DFT results

Compound	Space group	System	Functional	Result
Ni3Co4Al	P4/mmm	-	MACE-MPA-0 (machine-learned potential)	energy of formation -0.11 eV per atom
Fe2Rh3Ge	P-3m1	keeping the Fe2Co3Ge lattice	DFT-LDA	density of states within about 0.4 eV of the Fermi level 1.108 states/eV per atom; spin polarisation near the Fermi level -18.17 %; largest spin moment on one atom 2.310 μB